Computed values

Formula; Space group; Case; Theory; Remark; Result; experiment
PtPd3Ni2Si3(010) surface; Amm2, no. 38; film thickness 5.3 Å; MACE-MPA-0 (machine-learned potential); -; surface energy 1.70 J/m2; -
Ag2Cu3Se4; P-43m, no. 215; Ca on the Ag site (site 1 of 2), sublattice concentration 1/8; MACE-MPA-0 (machine-learned potential); -; substitution energy -2.45 eV; -
SnGe2Te3; Cm; (010) surface, 8.6 Å film; TPSS; -; ionisation energy 4.73 eV; -
CoNiBr4; C2/m, no. 12; two-dimensional crystal, 2 layers thick; GGA-PBEsol; -; maximum spin magnetic moment on a single atom 2.386 μB; -
low cristobalite (silicon(IV) oxide); -; (001) facet, film thickness 8.9 Å; LDA; -; ionisation energy 8.38 eV; SiO2 (amorphous): ionisation energy = 9.4 eV
wurtzite aluminium antimonide(11-20) surface; -; film thickness 8.7 Å; GGA-PBEsol; -; "mean nearest-neighbour distance 2.647 Å; film thickness t from the outermost nuclear positions 7.036 Å; shortest interatomic contact 2.628 Å"; -
Ge2TeSe; Pmc21, no. 26; two-dimensional crystal, 4 layers thick; rev-vdW-DF2; doubtful; energy of cleavage 0.45 J/m2; -
ThPd2Si2(100) surface; I4/mmm, no. 139; film thickness 6.3 Å; r²SCAN; -; "mean nearest-neighbour distance 2.554 Å; film thickness t from the outermost nuclear positions 4.456 Å; shortest interatomic contact 2.367 Å"; -
LaSbTe; P4/nmm; (100) surface, 6.5 Å film; PET-OMAD-S (machine-learned potential); -; surface energy 0.76 J/m2; -
PbSO3 (lead sulphite); P21/m, no. 11; (010) facet, film thickness 8.1 Å; PBE+rVV10L; doubtful: it includes the strain energy of another functional's geometry; surface energy 0.53 J/m2; -
hexagonal GST-124; R-3m, no. 166; -; GGA-PBE; -; V/N 30.4 Å³ per atom; -
MnFe2Al; R-3m; neutral Al vacancy, 32-atom cell; LDA; -; "avg. 1NN radial relaxation around the defect (+ outward, − inward) -0.092 Å; maximum host-atom displacement Δr_max 0.110 Å"; -